DFT results

Calculations on Ti3Zr3VBi2 (P-62m) with HSE12 yield an electronic density of states near the Fermi level (within about 0.2 eV) of 0.380 states/eV per atom.

Calculations on ZnGa2Se4 (R3m) with r2SCAN+D3(BJ) yield an electronic density of states near the Fermi level (within about 0.2 eV) of 0.090 states/eV per atom.

Calculations on Ru3AgCu4 (Cm) (keeping the Co3AgCu4 lattice) with SOGGA yield an electronic density of states near the Fermi level (within about 0.2 eV) of 0.912 states/eV per atom.

With vdW-DF2, we obtain for Pd2In3 (P-3m1) (-1% biaxial strain in the (10-10) plane) an electronic density of states near the Fermi level (within about 0.2 eV) of 0.313 states/eV per atom.

Calculations on In8GaSi (P1) with WC yield an electronic density of states near the Fermi level (within about 0.2 eV) of 0.426 states/eV per atom.

Calculations on Fe5Ge (P4/mmm) with MS1 yield an electronic density of states near the Fermi level (within about 0.2 eV) of 0.484 states/eV per atom, a spin polarisation near the Fermi level of -17.14 % and a highest spin moment of any atom of 2.627 μB.

With vdW-DF, we obtain for Au2Pb3 (P63/mmc) (+1% (0001) biaxial strain) an electronic density of states near the Fermi level (within about 0.2 eV) of 0.550 states/eV per atom, a strain energy per atom of 1.422 meV per atom and a mean in-plane stress σ∥ (positive = tensile) of 0.397 GPa.

Calculations on Ta3VC4 (Pm-3m) (+1.6% uniaxial strain along [001], other dimensions held) with TASK yield an electronic density of states near the Fermi level (within about 0.2 eV) of 0.434 states/eV per atom.